Computed values

We ran r²SCAN on the recoil ejection of Si from the surface of β-Si3N4(0001), bare and reconstructed (Si recoil perpendicular to and away from the surface, site 0.66 Å below the outermost atom, 3 Si–N surface bonds, cell area 1.50 nm², 0 K) and found that its mean length of its Si-N bonds to the surface before the kick is 1.70 Å, its pre-kick Bader charge of the kicked Si is 2.90 e and its pre-recoil average Bader net charge of the nitrogen atoms bonded to it is -2.22 e.